First-principles data

When the (0001) surface plane of FeCoAs (P6̄2m, #189) (outermost layer Co₃As₂, subsurface Fe₃As) is calculated with DFT-r2SCAN, the work function is 5.01 eV.
When the (101) surface plane of HfTaSn (I4/mmm, #139) (outermost layer a half layer of Ta, subsurface Sn) is calculated with DFT-r2SCAN, the work function is 4.39 eV.
We ran DFT-r2SCAN on the (101̄0) surface plane of PtPb (P6₃/mmc, #194) (outermost layer Pb, subsurface 2 Pt) and found that its work function is 4.10 eV.
We ran DFT-r2SCAN on the (010) surface plane of CePdIn₄ (Cmcm, #63) (outermost layer a half layer of In, subsurface In) and found that its work function is 4.10 eV.
When the (101̄0) surface plane of Mg₃PdAu₂Ga₃ (P6̄2m, #189) (outermost layer Mg, subsurface Au) is calculated with DFT-r2SCAN, the work function is 4.24 eV.
We ran DFT-r2SCAN on the (100) surface plane of LaNi₂In (Pmma, #51) (outermost layer Ni, subsurface LaNiIn) and found that its work function is 3.74 eV.
As measured, the (111) surface of Au (Fm-3m) has a work function of 5.3 eV (single crystal, (111) face). When the (111) surface plane of Au (Fm3̄m, #225) (outermost layer Au, subsurface Au) is calculated with DFT-r2SCAN, the work function is 5.21 eV.
We ran DFT-r2SCAN on the (001) surface plane of Rh₂CoSn (I4/mmm, #139) (outermost layer 2 Rh, subsurface CoSn) and found that its work function is 4.40 eV.
When the (001) surface plane of Mg₂Ir₂Ge (Immm, #71) (outermost layer Mg, subsurface Ir₂Ge) is calculated with DFT-r2SCAN, the work function is 2.97 eV.
We ran DFT-r2SCAN on the (100) surface of Cu13Ge3MoS16 (P-43n) (ending in Cu5Ge (out of Cu7Ge) over 8 S, Cu6Ge2Mo, 8 S, Cu7Ge and 8 S) and found that its work function is 4.50 eV.
When the (10-10) surface of SrIr2P2 (P3221) (ending in P over Sr) is calculated with DFT-r2SCAN, the work function is 3.26 eV.
We ran DFT-r2SCAN on the (010) surface plane of Ba₂YbCu₃O₇ (Pmmm, #47) (outermost layer Ba₂YbO₃, subsurface Cu₃O₄) and found that its work function is 2.55 eV.